DFT results

formula; symmetry; case; functional; remark; result
Ba1 In2 O4; P21/c; fluorine incorporated on the oxygen sublattice, reduced coordinates (0.09, 0.69, 0.45), position 4e; HSE06; -; "(+1/0) charge transition level above the VBM 2.78 eV; (+1/0) charge transition level below the CBM 0.00 eV"
Al1 N1 O1 Zn1; Pmc21; lithium incorporated on the zinc sublattice; HSE06; further charges may be stable; "(0/−1) charge transition level above the VBM 0.97 eV; (0/−1) charge transition level below the CBM 2.47 eV"
half-Heusler ScAuSn; F-43m; (100) surface, ending in half a plane of Au over ScSn; r2SCAN; -; shift of the outer Au atoms toward the vacuum, relative to the slab midplane -0.47 angstrom
Ca2 Fe1 Ga1 O5; Pnma; (010)-oriented surface, a half-occupied layer of O termination above Fe, from the bulk band edges; HSE06; -; EA 2.89 eV
K3NS2O6·H2O; P-1; (001)-oriented surface, H termination above KO, from the bulk band edges; HSE06; -; E_vac − E_VBM 6.88 eV
RhH; Fm-3m; (111) surface, ending in half a plane of H over Rh; r2SCAN; -; magnetization integrated within the sphere around each topmost Rh atom 0.47 Bohr magnetons
N10 Si7 Sr1; Pc; (010)-oriented surface, N termination above Sr, 2 Si and 2 N, from the bulk band edges; HSE06; -; E_vac − E_VBM 5.94 eV
Eu1 Hg1; Pm-3m; (100)-oriented surface, Hg termination above Eu; r2SCAN; -; electron work function 3.95 eV
HoTaO4; C2/c; Ho vacancy, in the growth that favours it most; r2SCAN with HSE06 band edges; -; midgap formation energy 1.82 eV
γ-Ge3N4; Fd-3m; Cr on Ge's site, site 8a at 0.12 0.12 0.12; r2SCAN with HSE06 band edges; further charges may be stable; "ZPL of the conduction-band-to-defect transition (initial charge state +2) 2.21 eV; relaxation energy for electron capture in charge state +2 0.51 eV; average phonon energy for electron capture in charge state +2 94 meV; Huang–Rhys factor (lower bound) for electron capture in the +2 charge state 5.5; classical barrier for nonradiative electron capture in the +2 charge state 1.39 eV; luminescence band maximum for radiative capture of an electron by the defect with charge +2 1.69 eV"
Al1 Ga2 Sb3; I-4m2; neutral gallium vacancy, Ga-rich limit; r2SCAN+rVV10; -; defect formation energy (no ionic relaxation) 3.01 eV
Ba3 Lu4 O9; R32; electron trapped by its own lattice distortion; r2SCAN; "The perfect crystal gains by a distortion that a defect or a carrier set off in another calculation, so it is probably unstable at 0 K, and these numbers are for the undistorted form; no self-trapped carrier was found"; polaron self-trapping energy 0.00 eV
ZnSnF6 (zinc hexafluorostannate); R-3; self-localized hole; r2SCAN; -; "polaron self-trapping energy 1.14 eV; level energy relative to the VBM (E − E_VBM) 2.52 eV; strain energy of the distorted lattice 1.38 eV; barrier height for site-to-site hopping 0.47 eV"
monoclinic hafnium(IV) oxide; P21/c; fluorine incorporated on the oxygen sublattice paired with lutetium incorporated on the hafnium sublattice; HSE06; -; "binding energy of the complex (Fermi level at the host's own trapped hole's level, > 0 is attractive) 0.11 eV; binding energy of the complex (Fermi level in the middle of the gap, > 0 is attractive) 0.50 eV; binding energy of the complex (Fermi level at the conduction band minimum, > 0 is attractive) 0.34 eV; binding energy of the complex (neutral defects, > 0 is attractive) 5.54 eV"
c-boron nitride; -; sulfur incorporated on the nitrogen sublattice paired with a boron vacancy; HSE06; -; "(−1/−2) charge transition level above the VBM 3.34 eV; (−1/−2) charge transition level below the CBM 2.46 eV"
Ag6 F12 Pt1; R-3; (10-11)-oriented surface, F termination above AgF; r2SCAN; -; shift of the outer F atoms toward the vacuum, relative to the slab midplane -0.11 angstrom
Br2 Li5 N1; Immm; (100)-oriented surface, Br2 Li5 N1 termination above Br2 Li5 N1, from the bulk band edges; HSE06; -; EA 1.53 eV
Ba1 Cd1 Co1 F6; P-31c; -; r2SCAN+U; -; m(Co) 2.65 Bohr magnetons
Ge4 Ti5; Pnma; (010)-oriented surface, Ge termination above Ti; r2SCAN; -; electron work function 4.97 eV
Ba5 O21 Si8; C2/c; (100)-oriented surface, O termination above Ba, from the bulk band edges; HSE06; -; E_vac − E_VBM 7.26 eV
Br8 Cs2 Th1; C2/m; -; r2SCAN+rVV10; -; "closest Br–Br contact distance 2.40 angstrom; nearest-neighbour bond length d(Th–Br) 2.84 angstrom; nearest-neighbour bond length d(Cs–Br) 3.50 angstrom"
Al4Sb3As; P-43m; Sb on Al's site; HSE06; further charges may be stable; "(+2/+1) charge transition level above the VBM 0.55 eV; (+2/+1) charge transition level below the CBM 0.89 eV; (+1/0) charge transition level above the VBM 0.94 eV; (+1/0) charge transition level below the CBM 0.50 eV"
Li1 O2 Ta1; P63/mmc; (10-12)-oriented surface, O termination above Ta, from the bulk band edges; HSE06; -; EA 1.95 eV
Ga1 In1 S3; Cmc21; native sulfur interstitial, growth conditions most conducive to defect formation; r2SCAN+rVV10 with HSE06 band edges; -; midgap formation energy 1.34 eV
Ba3SrIrO6; R-3c; (02-21) surface, ending in O (out of BaSrO2) over Ba, Ir, Ba, O, O, BaSrO2 and O, from the bulk band edges; r2SCAN; -; E_vac − E_VBM 1.82 eV
As1 Cd1 P1; I212121; electron trapped by its own lattice distortion; r2SCAN; no self-trapped carrier was found; polaron self-trapping energy 0.00 eV
Pd3P2S8; P-3m1; interstitial Li; DD-RSH-CAM; further charges may be stable; "(+1/0) charge transition level above the VBM 2.30 eV; (+1/0) charge transition level below the CBM 0.95 eV"
Ba2TiSi2O8; P4bm; N on O's site, site 2b at 0.5 0 0.37, in the growth that favours it most; r2SCAN with HSE06 band edges; -; midgap formation energy 1.77 eV
Ca3 Pt1 Zn3; C2/m; (001)-oriented surface, Zn termination above CaPt; r2SCAN; -; specific surface energy 0.81 J/m²
Ca2 Cu1 Fe1 O3 S1; P4/nmm; neutral sulfur vacancy, S-rich limit; r2SCAN; -; formation energy E_f 2.95 eV
ordered ZnSe0.5S0.5; P3m1; selenium-on-zinc antisite, Wyckoff site 1b, x = 1/3, y = 2/3, z = 0.48; r2SCAN with HSE06 band edges; further charges may be stable; "number of unpaired electrons per defect of charge +2 0.00; number of unpaired electrons per defect of charge +1 1; number of unpaired electrons per defect of charge 0 0.00; number of unpaired electrons per defect of charge -2 0.00"
B1 Co3 Fe1 Y1; P6/mmm; (10-11)-oriented surface, a half-occupied layer of Y termination above Fe; r2SCAN; -; shift of the outer Y atoms toward the vacuum, relative to the slab midplane -0.05 angstrom